DFT results

zinc-blende AlP (F-43m), F on P's site, charge +2, F relaxed off the site, no free-carrier scattering, 1e20 defects/cm³; HSE06 (partly with r2SCAN force constants) + T-matrix and Boltzmann transport (remark: the same calculation in r2SCAN missed its lab check on dopants that give free carriers; the defect's scattering is probably a little low); mean phonon-defect scattering rate from the force-constant change alone (1 THz): 0.41 ns⁻¹; mean phonon-defect scattering rate from the force-constant change alone (1.5 THz): 2.6 ns⁻¹; mean phonon-defect scattering rate from the force-constant change alone (2 THz): 11 ns⁻¹; mean phonon-defect scattering rate from the force-constant change alone (3 THz): 140 ns⁻¹; mean phonon-defect scattering rate from the force-constant change alone (4 THz): 130 ns⁻¹; mean phonon-defect scattering rate from the force-constant change alone (6 THz): 130 ns⁻¹
scandium–indium neutral-atom pair in isolation, most stable electronic state found within the spin-unrestricted approach; scalar-relativistic r2SCAN (remark: spin-contaminated, so the true ground state's may differ); net number of unpaired spins (2.4 Å apart): 2; net number of unpaired spins (2.6 Å apart): 2
alpha-quartz O2Si (P3221, #154), H–O defect pair (H_{i}–O_{i}), total magnetic moment 1 μB for q = 0 and 0 μB for q = -1, metastable configuration at q = 0; DD-r2SCAN; transition level above valence band (0/-1): 4.59 eV; transition level below conduction band (0/-1): 5.99 eV
the gas-phase ion-pair formation e⁻ + AsOI2 → AsI2⁺ + O⁻ + e⁻; ωB97M-V//ωB97X-D3(BJ) (remark: not checked against measurements); thermochemical threshold energy at 0 K: 10.01 eV
SiH3SiH2* + SiH2* formation from SiH3SiH2SiH2* on the (210) plane of TiSi with a terminating Si layer (unit cell edges b < c < a); harmonic transition-state theory on RPBE//rev-vdW-DF2 (remark: an adsorbate has partly split); log10 of the forward rate constant in s⁻¹ (200 °C): 5.4; log10 of the forward rate constant in s⁻¹ (300 °C): 6.9; log10 of the forward rate constant in s⁻¹ (400 °C): 7.9
gas-phase protolysis Pt(acac)2 + HCl → Pt(acac)Cl + Hacac, Hacac: acetylacetone (enol), acac: acetylacetonate; transition-state theory with Eckart tunneling on ωB97M-V//ωB97X-D3(BJ) (remark: this method missed its lab check on rates); log10 of the reaction probability per collision (100 °C, high-pressure limit): -18.6; log10 of the reaction probability per collision (200 °C, high-pressure limit): -15.4; log10 of the reaction probability per collision (300 °C, high-pressure limit): -13.4; log10 of the reaction probability per collision (400 °C, high-pressure limit): -11.9
bare Ru(0001), tricarbonyl(2,3-dimethylbutadiene)ruthenium adsorbed on a full inhibitor layer of acetic acid (bound by AcOH → C2H3O2* + ½ H2; 7.6 per nm²), 1.57 nm² cell, gas at 10 Pa; transition-state theory on r2SCAN+rVV10 (remark: not checked against measurements; with estimated vibrations); log10 of the equilibrium fractional coverage by the intact molecule, ignoring reactions (250 °C): -11.1
Si(100)-(2×1):H,OH with one of each on every dimer and all OH along the same edge of the row, Hf atom (bonded to 4 Br, and to O of the surface) of intact adsorbed HfBr4, surface coverage 0.85 nm⁻²; r2SCAN ΔSCF on r2SCAN+rVV10 geometries (remark: its lab check passed, but had no case like this; its calibration, in a metal, may not carry over; less sure, as electrons probably drifted into a level that the hole pulls down; less sure for a transition metal in a compound); core-level Hf 4f7/2 binding energy (from the vacuum level of the adsorbate-free surface, calibrated to one measured line): 21.83 eV
the gas-phase dissociative electron attachment e⁻ + GeMe3(CH2Ph) → GeMe3⁻ + CH2Ph; B2GP-PLYP-D3(BJ)//ωB97X-D3(BJ) (remark: not checked against measurements; spin-contaminated); thermochemical threshold energy at 0 K: 1.99 eV
germanium–rubidium neutral-atom pair in isolation, for the lowest state found, signed by the polarity of the rubidium end; scalar-relativistic r2SCAN; dipole moment (1.3 Å apart): 5.71 D; dipole moment (1.4 Å apart): 5.95 D; dipole moment (1.5 Å apart): 6.15 D; dipole moment (1.6 Å apart): 6.32 D; dipole moment (1.8 Å apart): 6.59 D; dipole moment (2 Å apart): 6.85 D
the gas-phase dissociative ionization e⁻ + SnMe2F2 → SnMe2F⁺ + F + 2 e⁻; B2GP-PLYP-D3(BJ)//ωB97X-D3(BJ) (remark: not checked against measurements); thermochemical threshold energy at 0 K: 12.21 eV
near-interface Si vacancy at SiO2 on Si(001) (model 3), d = 3.3 Å into Si from interface 2, 4 bonded Si neighbours; hybrid DFT (HSE06) (remark: one site in one model; the defect moves or rebonds away from this site; a nearby site is lower; a lower state of another sort isn't counted; this method missed its lab check); transition level above valence band of Si (+1/-2): 0.94 eV; transition level below conduction band of Si (+1/-2): 0.19 eV; transition level above valence band of amorphous SiO2 (+1/-2): 5.09 eV; transition level below conduction band of amorphous SiO2 (+1/-2): 2.38 eV
PSG with a 1:8 P:Si atomic ratio (modeled as Si32P4O74), reaction Si-O + HBr → Si-Br + H-O of one molecule with one Si-O bond, minimum encountered when sampling such bonds; r2SCAN on r2SCAN+rVV10 geometries (remark: barely checked against measurements; the glass is a bond-switching model; probably about 0.2 eV too low, to judge by coupled cluster on molecules); transition-state energy (relative to the free gas and the empty glass): 0.87 eV
single Ir atom on free-standing monolayer 1H-MoTe2 with a single Mo vacancy, activated state for permeation through the membrane; r2SCAN+rVV10; distance from the sheet's mid-plane: 1.86 Å; Bader charge of Ir: -0.42 e; Hirshfeld moment of Ir: 0.41 μB; net spin moment: 1 μB; shortest Ir-Te distance: 2.45 Å; deformation energy of the sheet: 1.16 eV
Pt adatom on Ni(110); RPBE (remark: the same calculation in r2SCAN+rVV10 missed its lab check on metal adatoms); adsorption energy from the free atom (negative if bound): -4.982 eV
cubic AlNi (Pm-3m, #221), self-supporting film (orientation (110), thickness 0.61 nm), 3 atomic layers thick, top surface covered by an ordered oxygen overlayer at 8.6 atoms nm⁻², T = 300 K, current ∥ [1-10]; PBEsol on rescaled r2SCAN geometries (remark: not checked against measurements); ballistic conductance per width: 3.21 G₀/nm; ballistic conductance per cross-sectional area: 0.409 ×10¹⁵ S/m²; ratio to the bulk's ballistic conductance per area: 0.397; ratio to the bulk's conductivity (at the same constant relaxation time): 0.223; ratio to the clean film's ballistic conductance (along the same crystal direction): 0.464